First-principles data

Formula; Space group; Case; Theory; Remark; Result
ZrSi2-type hafnium disilicide; -; -; r2SCAN+rVV10//rev-vdW-DF2; -; harmonic enthalpy of formation at 298 K -0.592 eV/atom
Si₂* dissociation into 2 Si* on the Al/Co-terminated CoAl(110) surface; -; -; optB88-vdW//rev-vdW-DF2; the same calculation in rev-vdW-DF2 missed its lab check; activation barrier from the adsorbed reactant 0.44 eV
amorphous indium zinc oxide with an atomic In:Zn ratio of 1:2; -; Zn atom (bonded to 4 O at 1.94 to 2.13 Å), defect-free, quenched sample 1; LAK on r2SCAN geometries; "such values missed their lab check; a learned potential made the glass"; quadrupole coupling C_Q of ⁶⁷Zn 23.5 MHz
antimony cluster containing 5 atoms, supported on tantalum(110); -; lowest heaped or upright form; r2SCAN+rVV10; -; "shortest Sb-Sb distance within the cluster 2.70 Å; shortest distance to a surface Ta atom 2.69 Å; net Bader charge on the cluster -1.67 e; net Hirshfeld spin moment on the cluster 0.0 μB; adhesion energy against the free cluster frozen in this shape (positive if bound) 10.20 eV"
reaction of [ReO₃Cl(H₂O)₂] with H⁺ and Cl⁻ in water to give [ReO₂Cl₂(OH)(H₂O)] and H₂O; -; -; DLPNO-CCSD(T)/CBS//B3LYP-D4 plus ωB97M-V/SMD solvation with no outer waters and a literature proton hydration energy; not checked against measurements, and ωB97M-V/SMD's mean absolute error on binding constants is 8.1 log units; log10 of the equilibrium constant at 25 °C -4.6
InGaZnO₄ (indium gallium zinc oxide); P2/m; iron replacing gallium (Fe(Ga)), Ga and Zn ordered in rows, charge +1, spin 2, about Cs symmetry, nucleus: In with 6 O at 2.13 to 2.33 Å, 3.66 Å from the atom with the most spin, mean of 2 alike; DFT-HSE06; -; "net spin on the atom (in its Voronoi cell) 0.003 electrons; net s spin on the atom (in its PAW sphere) 0.001 electrons; net p spin on the atom (in its PAW sphere) 0.002 electrons"
Si₂N₂O (disilicon dinitride oxide); Cmc2₁; pair made of aluminum replacing silicon and an oxygen monovacancy (Al(Si)–V(O)), charge +1, atom: Si with 3 N at 1.65 Å, 2.2 Å from the defect; HSE06 ΔSCF on r2SCAN geometries; "such values missed their lab check; the frozen core may make Si's shifts 10 to 20% too large"; core-level Si 2p binding-energy shift (relative to the perfect crystal) 1.39 eV
monoclinic hafnium(IV) oxide; -; pair made of fluorine replacing oxygen and a hydrogen interstitial defect (F(O)–Hᵢ), charge +1, spin 1/2, on the O site with 3 Hf at a mean 2.08 Å, about C1 symmetry, nucleus: F with 3 Hf at 2.15 to 2.26 Å and 1 O at 2.47 Å, part of the defect, 3.9 Å from the atom with the most spin; DFT-HSE06; this charge is never the stable one; net spin on the atom (in its Voronoi cell) 0.001 electrons